Calculated properties

| Crystal | Symmetry | Case | Functional | Remark | Result |
|---|---|---|---|---|---|
| amorphous In-Ga-Zn oxide (In:Ga:Zn = 1:4:1) | - | O atom (bonded to 3 Ga; 3.86 Å from the defect) at interstitial H (charge +1; as a hydroxyl; nearest metals Ga at 2.5 Å, Zn at 2.5 Å, In at 3.0 Å, Ga at 3.4 Å and In at 3.4 Å) | DFT-r2SCAN | not checked against measurements; a learned potential made the glass; without the cell's charged background, about 0.2 eV higher per unit of positive charge; with the core hole its sign may differ | ΔEB(O 1s, initial state) with respect to the pristine-film O average 0.21 eV; change in the atom's initial-state O 1s binding energy on introducing the defect 0.02 eV |
| gas-phase dissociative ionization e⁻ + SiCpF → SiF + Cp⁺ + 2 e⁻ | - | - | CCSD(T)//ωB97X-D3(BJ) | not checked against measurements | thermochemical threshold at 0 K 11.66 eV |
| OH-terminated amorphous SiO2 (4.1 OH nm⁻²) | - | reaction [C4H9O3P]H* + MoO2Cl2 → [C4H9O3P]MoO2Cl* + HCl at a full inhibitor layer of butylphosphonic acid (bound by BuPO3H2 + OH* → PC4H10O3* + H2O; 3.4 per nm²), less one molecule per cell,, supercell area 1.45 nm², p_gas = 10 Pa | transition-state theory on ωB97M-V//r2SCAN+rVV10 | not checked against measurements; a chelated product may be lower; one patch of a glass that a learned potential made; the slab has a lower form; with estimated vibrations | Arrhenius activation energy for desorption of the gaseous product at 400 °C 0.29 eV; log10 of the desorption rate constant of the gaseous product in s⁻¹ at 400 °C 12.9 |
| a free-standing (010) film of 3 cation layers cut from monoclinic (P21/c) ZrO2 | - | bare | one-shot HSE06 on r2SCAN+rVV10 orbitals and geometries | not checked against measurements; it may have no barrier to the lower form; only metastable; the k-mesh can miss a band edge | average ionization potential of the two surfaces 8.47 eV; electron affinity averaged over both surfaces 3.11 eV; theoretical energy gap (counting any surface states) 5.36 eV |
| a-InGaZnO (In:Ga:Zn = 1:3:6) | - | O atom (bonded to 1 In, 1 Ga and 1 Zn; 3.00 Å from the defect) at interstitial H (charge -1; as a hydroxyl; nearest metals Ga at 2.4 Å, Zn at 2.6 Å, In at 2.7 Å, In at 2.7 Å and Zn at 3.0 Å) | DFT-r2SCAN | such values missed their lab check; a learned potential made the glass; metals trap two of the electrons, and in HSE06 such forms are almost never as stable as charge +1 | ¹⁷O NMR quadrupolar coupling parameter C_Q 2.41 MHz; asymmetry parameter η of the electric field gradient tensor 0.67 |
| polar orthorhombic (Pca21) Hf0.5Zr0.5O2 with Sc on 6.25% of the cation sites and compensating vacancies on 1.56% of the O sites | - | (001) film at -2% biaxial strain, one quasi-random Hf15Zr15Sc2O63 cell, lowest unconstrained path found for polarization reversal in 32 formula units | r2SCAN+rVV10 | not checked against measurements; the path passes a structure below both polar states | switching barrier Eb 29.2 meV per formula unit |
| baddeleyite-type hafnium dioxide | - | Ti interstitial, μ_tot(q = 0) = 0 μB, μ_tot(q = -1) = 1 μB | HISS | the spin is unsure | mass-weighted structural difference ΔQ = (Σ mi ΔR_i²)^½ between charge states 0 and -1 4.67 amu^½ Å; largest atom displacement on changing charge state, 0/-1 0.48 Å |
| the gas-phase oxidative addition Ru(CH2CHCHCH2)(CO)2 + SiH2Cl2 → RuH(CH2CHCHCH2)(SiHCl2)(CO)2 | - | - | transition-state theory with Eckart tunneling on PBE0-D3(BJ)//ωB97X-D3(BJ) | the same calculation in ωB97M-V missed its lab check on rates; a far lower saddle may exist; may be far slower at low pressure | log10(k∞/cm³ molecule⁻¹ s⁻¹) at 100 °C -18.2; log10(k∞/cm³ molecule⁻¹ s⁻¹) at 200 °C -17.5; log10(k∞/cm³ molecule⁻¹ s⁻¹) at 300 °C -17.1; log10(k∞/cm³ molecule⁻¹ s⁻¹) at 400 °C -16.7 |
| low-density a-InGaZnO4 (ρ = 5.24 g/cm³) | - | O atom (bonded to 2 Ga and 1 Zn; 3.87 Å from the defect) at an O vacancy holding one H (charge -1; as H on metal; the missing O was bonded to 1 Ga and 2 Zn; nearest metals Zn at 1.6 Å, Ga at 1.7 Å, Zn at 2.1 Å, Zn at 2.8 Å and Zn at 3.7 Å) | DFT-r2SCAN | not checked against measurements; a learned potential made the glass; it may ionize in a larger cell; metals trap two of the electrons, and in HSE06 such forms are almost never as stable as charge +1; without the cell's charged background, about 0.2 eV higher per unit of positive charge; with the core hole its sign may differ | ΔEB(O 1s, initial state) with respect to the pristine-film O average 0.07 eV; change in the atom's initial-state O 1s binding energy on introducing the defect -0.11 eV |
| electron-impact ion-pair formation from gas-phase SO2Cl2 giving SOCl2⁺ and O⁻ | - | - | ωB97M-V//ωB97X-D3(BJ) | not checked against measurements | thermochemical threshold at 0 K 13.22 eV |
| (0001) face of beta-Si3N4 carrying 6.0 NH2 sites and 6.0 NH sites per nm² | - | band of the scissor of NH2 bonded to Hf and Si (one mode per cell) at the reacting site after the step N-H* + Hf(NMe2)4 → N-Hf(NMe2)3* + HNMe2, in-plane cell area of 1.5 nm² | r2SCAN+rVV10 | such values missed their lab check in r2SCAN+rVV10; the product may have lower forms | vibrational frequency in the harmonic approximation 1575 cm⁻¹; harmonic vibrational frequency upon H-to-D isotopic substitution 1167 cm⁻¹ |
| a-InGaZnO (In:Ga:Zn = 2:1:1) | - | 18 Zn atoms, non-defective cell, melt-quench realization 4 | r2SCAN with semicore states | such values missed their lab check; a learned potential made the glass | site-averaged absolute value of C_Q for ⁶⁷Zn (all Zn sites) 21.3 MHz; mean zinc-67 quadrupolar coupling magnitude C_Q for the 12 atoms with 4 oxygen nearest neighbours 22.1 MHz; mean zinc-67 quadrupolar coupling magnitude C_Q for the 6 atoms with 5 oxygen nearest neighbours 19.7 MHz |
| 4H-silicon carbide | P6_3mc | C–F complex (C_Si–F_C), 4H host, defect with charge +3 and Cs point-group symmetry | RPBE at r2SCAN's lattice | - | ⟨d(C–C)⟩ over 3 C neighbors of the defect C 1.522 Å; interatomic distance d_F–Si from the defect F, averaged over 2 adjacent Si atoms 1.978 Å |
| H-terminated Si(100)-(2×1), one H per surface dimer atom | - | reaction Si-H* + Hf(MeCp)2Me(OMe) → Si-Hf(MeCp)2(OMe)* + CH4 (Hf(MeCp)2Me(OMe) = methoxo(methyl)bis(methylcyclopentadienyl)hafnium), A = 1.18 nm² per cell | r2SCAN+rVV10 | - | final-state (FS) bond length of the new Hf–Si bond 2.87 Å |
| gas-phase reaction CHICO → CHCO + I | - | - | a collision-limit estimate on ωB97M(2)//PBE0-D3(BJ) with Lindemann falloff | not checked against measurements | log10(k_max / s⁻¹) at 300 °C in 100 Pa N2, with k_max an upper bound on the rate constant -8.2 |
| Al2O3 (amorphous, 7.2 surface F per nm²) | - | surface Al atom (bonded to 3 O and F; 1.7 Å below the adsorbate-free surface's top heavy atom) beside reacted InMe3 (split into C2H6In (on F) and CH3 (on Al)), 0.90 nm⁻² coverage | HSE06 ΔSCF on r2SCAN+rVV10 geometries | its lab check passed, but had no case like this; one small patch, and a learned potential made the glass; the surface is metastable, as it has a lower form; its calibration, in a metal, may not carry over; other products may be lower | Al 2p3/2 XPS binding energy referred to the vacuum level of the surface before adsorption and calibrated to a single measured peak 80.54 eV |